Computed values

RPBE//r2SCAN+rVV10 gives the reaction GeH3* + H* → GeH2* + H2(g) (elimination from an adsorbed fragment; the group's H leaves with the other site's H) at two bonded surface atoms (Ge-GeH3 and Ge-H) on Ge(110) surface with its remaining dangling bonds terminated by H (surface cell area 1.36 nm²) (remark: not checked against measurements; other bonds change too) an activation energy of the reverse reaction starting from the adsorbed products of 0.60 eV.
r2SCAN+rVV10 predicts that the etch step *Ga + *NH2 + HCl(g) → *Ga-Cl + NH3(g) (HCl turning NH2 into NH3) on GaN(0001) surface with 3/4 ML NH2 and 1/4 ML NH3 atop the surface Ga atoms (surface unit cell of 1.05 nm²) (remark: not checked against measurements; a higher saddle may lie on the way; the polar slab has an unscreened field; the saddle covers only a later part of the step; the saddle covers only part of the step; the saddle may be that of another motion) has an E_a,rev (from the adsorbed products) of 1.09 eV.
RPBE//r2SCAN+rVV10 predicts that the etch step *GaF + HF(g) → *GaF-F + H (on 1 P) (HF splitting its H-F bond; once the site has reacted with 1 HF) on bare GaP(110) (1.25 nm² cell) (remark: not checked against measurements; other bonds change too; the product isn't quite the equation's) has a reverse barrier of 1.39 eV.
HSE06-D3(BJ)//r2SCAN+rVV10 with a ωB97M-V cluster correction gives the reaction O-H* + Zr(NMe2)4 → O-Zr(NMe2)3* + HNMe2 (first ligand exchange) on OH-covered a-SiO2 with 4.1 OH sites per nm² (1.45 nm² surface cell) (remark: r2SCAN+rVV10 missed its lab check on barriers; a higher saddle may lie on the way; a lower path may exist; one patch of a glass that a learned potential made; other bonds change too; the saddle covers only a later part of the step; the saddle covers only part of the step) an E_a,rev (from adsorbed products) of 0.21 eV.